DFT results

formula	symmetry	functional	result
Ni6Ga2Zn	C2/m	HSEsol	computed band-gap energy 0.0 eV
monoclinic Zr4Te5S3	Cm, #8	r²SCAN+D3(BJ)	E_f -1.3 eV/atom